Simulation summary

Q: What does GGA-PBEsol give for a Co interstitial defect in orthorhombic TaNb2B4 [#71]?
A: The E_bind (single Co interstitial) is -5.70 eV, the relaxation volume of one Co interstitial is 18.7 Å3 and the change in total cell magnetisation on addition of one cobalt atom is 0.00 μ_B.

Task: estimate the r²SCAN result for interstitial Co in Mg17GaAl11 [Cm].
Answer: E_bind (single Co interstitial) -0.28 eV, relaxation volume of one Co interstitial 12.8 Å3 and change in total cell magnetisation on addition of one cobalt atom 0.00 μ_B

Q: What does r²SCAN give for a Co interstitial defect in tetragonal Fe5GeB2 [#140] (remark: with the framework broken)?
A: The E_bind (single Co interstitial) is -2.00 eV.

Q: What does r²SCAN give for a Co interstitial defect in monoclinic Ti5TaC5 [#12]?
A: The E_bind (single Co interstitial) is -2.66 eV, the relaxation volume of one Co interstitial is 8.4 Å3 and the change in total cell magnetisation on addition of one cobalt atom is 0.00 μ_B.

Q: What does r²SCAN give for a Co interstitial defect in c-zirconium(IV) nitride [#220]?
A: The E_bind (single Co interstitial) is -4.72 eV, the relaxation volume of one Co interstitial is 24.6 Å3 and the change in total cell magnetisation on addition of one cobalt atom is 1 μ_B.

Q: What does r²SCAN give for interstitial Co in SnGe7 [P-43m]?
A: The E_bind (single Co interstitial) is -2.08 eV, the relaxation volume of one Co interstitial is 10.7 Å3 and the change in total cell magnetisation on addition of one cobalt atom is 1.2 μ_B.

Task: estimate the r²SCAN result for a Co interstitial defect in cubic titanium trialuminide.
Answer: E_bind (single Co interstitial) -1.16 eV, relaxation volume of one Co interstitial 13.7 Å3 and change in total cell magnetisation on addition of one cobalt atom 0.00 μ_B

Q: What does r²SCAN give for a Co interstitial defect in tetragonal Ta3Ge [#82]?
A: The E_bind (single Co interstitial) is -2.13 eV, the relaxation volume of one Co interstitial is 12.2 Å3 and the change in total cell magnetisation on addition of one cobalt atom is 0.00 μ_B.

Task: estimate the r²SCAN result for a Co interstitial defect in hexagonal Hf4SiN3 [#194] (remark: with the framework broken).
Answer: E_bind (single Co interstitial) 0.83 eV

Q: What does r2SCAN+rVV10 give for a Co interstitial defect in rhombohedral Mg2TeSe [#160]?
A: The E_bind (single Co interstitial) is -2.99 eV, the relaxation volume of one Co interstitial is 4.6 Å3 and the change in total cell magnetisation on addition of one cobalt atom is 3 μ_B.

Q: What does r2SCAN+rVV10 give for a Co interstitial defect in rhombohedral HgCd4Te5 [#160] (remark: with the framework broken)?
A: The E_bind (single Co interstitial) is -1.98 eV.

Task: estimate the r²SCAN result for a Co interstitial defect in orthorhombic Sr3Sn5 [#63].
Answer: E_bind (single Co interstitial) -1.73 eV, relaxation volume of one Co interstitial 20.0 Å3 and change in total cell magnetisation on addition of one cobalt atom 0.90 μ_B

Q: What does r²SCAN give for a Co interstitial defect in hexagonal vanadium monosulfide [#194]?
A: The E_bind (single Co interstitial) is -3.34 eV, the relaxation volume of one Co interstitial is 3.5 Å3 and the change in total cell magnetisation on addition of one cobalt atom is 1 μ_B.

Q: What does r²SCAN give for a Co interstitial defect in hexagonal chromium dinitride [#194]?
A: The E_bind (single Co interstitial) is -6.57 eV, the relaxation volume of one Co interstitial is 15.6 Å3 and the change in total cell magnetisation on addition of one cobalt atom is 1 μ_B.

Task: estimate the r²SCAN result for interstitial Co in Ba2SrB18 [P4/mmm].
Answer: E_bind (single Co interstitial) -3.27 eV, relaxation volume of one Co interstitial 6.2 Å3 and change in total cell magnetisation on addition of one cobalt atom 1.99 μ_B

Task: estimate the r²SCAN result for a Co interstitial defect in cubic Nb3Al2C [#213].
Answer: E_bind (single Co interstitial) -2.81 eV, relaxation volume of one Co interstitial 13.0 Å3 and change in total cell magnetisation on addition of one cobalt atom 0.00 μ_B

Q: What does r²SCAN give for a Co interstitial defect in orthorhombic ZrTi4N6 [#63]?
A: The E_bind (single Co interstitial) is -1.51 eV, the relaxation volume of one Co interstitial is 8.5 Å3 and the change in total cell magnetisation on addition of one cobalt atom is 0.00 μ_B.

Task: estimate the GGA-PBEsol result for a Co interstitial defect in monoclinic Ba2Pd9Sb3 [#15].
Answer: E_bind (single Co interstitial) -1.61 eV, relaxation volume of one Co interstitial 14.7 Å3 and change in total cell magnetisation on addition of one cobalt atom 1.48 μ_B

Task: estimate the r²SCAN result for a Co interstitial defect in monoclinic Ni2GeSi [#11] (remark: with one Ni atom pushed out of its site, with the framework broken).
Answer: E_bind (single Co interstitial) -0.77 eV

Q: What does r²SCAN give for interstitial Co in HfZr4C5 [I4/mmm]?
A: The E_bind (single Co interstitial) is -5.10 eV, the relaxation volume of one Co interstitial is 16.0 Å3 and the change in total cell magnetisation on addition of one cobalt atom is 2.05 μ_B.

Q: What does r²SCAN give for a Co interstitial defect in hexagonal Cr5N6 [#193] (remark: may include the filling of a band)?
A: The E_bind (single Co interstitial) is -1.05 eV.

Task: estimate the r²SCAN result for a Co interstitial defect in orthorhombic Zr4N [#64].
Answer: E_bind (single Co interstitial) -1.00 eV, relaxation volume of one Co interstitial 14.0 Å3 and change in total cell magnetisation on addition of one cobalt atom 1.23 μ_B

Q: What does r²SCAN give for interstitial Co in Ca2GdO3 [P-3m1] (remark: with one O atom pushed out of its site, with the framework broken)?
A: The E_bind (single Co interstitial) is -4.31 eV.

Task: estimate the r²SCAN result for a Co interstitial defect in orthorhombic Pd5Al2Si [#55] (remark: for that concentration alone, with the framework broken).
Answer: E_bind (single Co interstitial) -2.36 eV